{"compound": "WVS2Te2", "space_group": "P-6m2, no. 187", "method": "r2SCAN+rVV10", "remark": "without LO-TO splitting", "ω_max(Γ) [cm^-1]": 392}